Calculated properties

Within DD-PBE0 on HSE06 geometries, La on Zr's site next to N on O's site in monoclinic ZrO2 [P21/c] (charge +3, spin 1/2, on the O site with 3 Zr at a mean 2.09 Å, about C1 symmetry, nucleus: Zr with 7 O at 2.02 to 2.30 Å and 1 N at 2.58 Å, 2.58 Å from the atom with the most spin) (remark: the isotropic part is numerically unsure by about 3 MHz; the isotropic part lacks core polarization) is found to have an isotropic ⁹¹Zr HFCC of -11.9 MHz. N on O's site next to W on Hf's site in HfZrO4 [Pc] (polar orthorhombic phase, Hf and Zr in alternate (001) planes, charge -1, spin 1, on the O site with 2 Hf and 2 Zr at a mean 2.19 Å, about C1 symmetry, nucleus: Zr with 6 O at 2.07 to 2.27 Å and 1 N at 2.09 Å, 3.4 Å from the atom with the most spin) was studied in DFT-HSE06 (remark: hardly checked against measurements for such a metal; the isotropic part is numerically unsure by about 3 MHz; the isotropic part lacks core polarization), where its isotropic ⁹¹Zr HFCC equals -4.42 MHz. Within PBEsol on HSE06 geometries, La at the Zr position complexed with a H interstitial in ZrSiO4 [I4_1/amd] (charge +2, spin 1, about C1 symmetry, nucleus: Zr with 8 O at 2.05 to 2.31 Å, 8.31 Å from the atom with the most spin) (remark: the defect's images may have set the spin's place; the isotropic part is numerically unsure by about 3 MHz; the isotropic part lacks core polarization) is found to have an isotropic ⁹¹Zr HFCC of 3.65 MHz. Within PBEsol on HSE06 geometries, Zr on Ga's site in zinc-blende GaAs [F-43m] (charge 0, spin 1/2, about D2 symmetry, nucleus: Zr with 4 As at 2.61 Å, part of the defect and with the most spin) (remark: hardly checked against measurements for such a metal; much of the isotropic part may be the PAW potential's error; the isotropic part is numerically unsure by about 3 MHz; the orbital term is left out, and may be large; the isotropic part lacks core polarization) is found to have an isotropic ⁹¹Zr HFCC of 39.2 MHz. Hf at the Al position complexed with Zr at the Al position in wurtzite AlN [P6_3mc] (charge -1, spin 1/2, about Cs symmetry, nucleus: Zr with 5 N at 2.11 to 2.67 Å, part of the defect and with the most spin) was studied in r2SCAN on HSE06 geometries (remark: hardly checked against measurements for such a metal; much of the isotropic part may be the PAW potential's error; the isotropic part is numerically unsure by about 3 MHz; the orbital term is left out, and may be large; the isotropic part lacks core polarization; in a test radical the isotropic part was over 25% off the all-electron value), where its isotropic ⁹¹Zr HFCC equals -14.5 MHz. Zr on Si's site next to interstitial Na in alpha-quartz SiO2 [P3221] (charge 0, spin 1/2, about C1 symmetry, nucleus: Zr with 4 O at 1.97 to 2.06 Å, part of the defect and with the most spin) was studied in PBEsol on HSE06 geometries (remark: hardly checked against measurements for such a metal; this charge is never the stable one; much of the isotropic part may be the PAW potential's error; the isotropic part is numerically unsure by about 3 MHz; the orbital term is left out, and may be large; the isotropic part lacks core polarization), where its isotropic ⁹¹Zr HFCC equals -228 MHz.